DFT results

tetragonal La2S2Te (I4/mmm), at 2 GPa by DFT-PBEsol → minimum optical phonon frequency ω_min at the Γ point (imaginary modes negative) 38.45 cm⁻¹